Computed values

With harmonic transition-state theory on optB88-vdW//rev-vdW-DF2, we obtain for the reaction CH3OH* → CH3* + OH* on Ru(0001) precovered with 3.1 Me-amd per nm² (1.59 nm² cell, Me-amd: N,N'-dimethylacetamidinate) (remark: the same calculation in rev-vdW-DF2 missed its lab check on clean surfaces' barriers; the barrier may be too low, as DFT didn't follow the whole path) a log₁₀ of the forward rate constant k_f (s⁻¹) at 200 °C of -2.3, a log₁₀ of the forward rate constant k_f (s⁻¹) at 300 °C of 0.2, a log₁₀ of the forward rate constant k_f (s⁻¹) at 400 °C of 2.0, a common logarithm of the rate constant of the back reaction in s⁻¹ per site, at 300 °C and unit coverages of -3.4 and a log10(reaction probability per collision from the gas) at 300 °C, site blocking by the layer ignored of -12.0.
With harmonic transition-state theory on r²SCAN+rVV10//rev-vdW-DF2, we obtain for the reaction Ir(EtCp)(cod)* + H* → Ir(cod)* + EtCpH* on Ir(211) (EtCpH: 1-ethylcyclopentadiene, cod: 1,5-cyclooctadiene) (remark: the same calculation in rev-vdW-DF2 missed its lab check on barriers; an adsorbate's ring lies on the surface, and has nearly left its metal; the saddle is only one stage's, and another may be higher; the barrier may be far too high, as the path may not begin at the reactant's lowest pose; DFT didn't follow the whole path) a log10(k_f/s⁻¹) at 200 °C, per site at unit coverages of -3.2, a log10(k_f/s⁻¹) at 300 °C, per site at unit coverages of -0.3 and a log10(k_f/s⁻¹) at 400 °C, per site at unit coverages of 1.8.
With harmonic transition-state theory on optB88-vdW//rev-vdW-DF2, we obtain for the reaction Al(CH3)Cl2* → Al(CH3)Cl* + Cl* on Co(0001) (remark: the same calculation in rev-vdW-DF2 missed its lab check on barriers; a bond is so stretched that an adsorbate may be little more than its pieces; further bonds break past the saddle) a log₁₀ of the forward rate constant k_f (s⁻¹) at 200 °C of 12.0, a log₁₀ of the forward rate constant k_f (s⁻¹) at 300 °C of 12.1 and a log₁₀ of the forward rate constant k_f (s⁻¹) at 400 °C of 12.1.
With harmonic transition-state theory on r²SCAN+rVV10//rev-vdW-DF2, we obtain for the reaction SiH3N(CH3)2* → N(CH3)2* + SiH3* on Si-terminated NiSi2(111) precovered with 3.5 N(CH3)2 per nm² (lateral cell area: 1.15 nm²) (remark: the same calculation in rev-vdW-DF2 missed its lab check on clean surfaces' barriers; the layer rearranges into a higher form than its reference, and a lower one may exist; may be too fast, as any rise to the separated fragments isn't counted) a log₁₀ of the forward rate constant k_f (s⁻¹) at 200 °C of -5.1, a log₁₀ of the forward rate constant k_f (s⁻¹) at 300 °C of -2.6, a log₁₀ of the forward rate constant k_f (s⁻¹) at 400 °C of -0.8 and a log10(reaction probability per collision from the gas) at 300 °C, site blocking by the layer ignored of -14.6.